{"compound": "AlBAsSb", "space_group": "R3m, No. 160", "system": "Al_B^{0} center, 28-atom cell, from the pure elements", "method": "r2SCAN", "defect formation energy [eV]": -2.59}
{"compound": "TaCr2", "space_group": "Fd-3m, No. 227", "system": "Ti_Ta center, 25% Ti", "method": "PBE", "density of states within about 0.4 eV of the Fermi energy [states/eV per atom]": 0.836}
{"compound": "GeCrTe3", "system": "V_Te^{0} center in a sheet, 30-atom cell", "method": "r2SCAN", "net magnetic moment of the simulation cell (spin only) [μB]": 18, "maximum atom-resolved spin moment [μB]": 3.463}
{"compound": "GeSb2SeTe3", "space_group": "Cm, No. 8", "method": "LDA", "calculated lowest direct band-gap energy E_dir [eV]": 0.233}
{"compound": "ordered Cd0.5Hg0.5S", "space_group": "P3m1, No. 156", "system": "S_i^{0} center, 36-atom cell", "method": "PBEsol", "maximum host-atom displacement [Å]": 1.008}
{"compound": "pyrite-type copper diselenide(110) slab", "system": "6.6 Å film", "method": "PBE", "WF [eV]": 5.08}
{"compound": "TiNbO4", "system": "(100) slab, about 10 Å thick ({110} on the underlying tetragonal axes)", "method": "PBE", "WF [eV]": 4.73}
{"compound": "HfNbCN", "space_group": "P-6m2, No. 187", "method": "PBE", "density of states within about 0.2 eV of the Fermi energy [states/eV per atom]": 0.385, "mean magnitude of the group velocity on the Fermi surface [10⁵ m/s]": 6.015}
{"compound": "Li3Al2GaS6", "space_group": "C2, No. 5", "method": "HSE06", "calculated VBM–CBM gap [eV]": 3.04}
{"compound": "InGaAsSb", "space_group": "Pm, No. 6", "method": "PBEsol", "atomic volume [Å^3/atom]": 28.4}
{"compound": "RuAl2(10-10) slab", "space_group": "P-3m1, No. 164", "system": "9.9 Å film", "method": "r2SCAN", "remark": "doubtful: it includes the strain energy of another functional's geometry", "surface energy per unit area [J/m2]": 1.72}
{"compound": "ScMo2Ga4(101) slab", "space_group": "I4/mmm, No. 139", "system": "12.3 Å film", "method": "PBE", "calculated VBM–CBM gap [eV]": 0.00}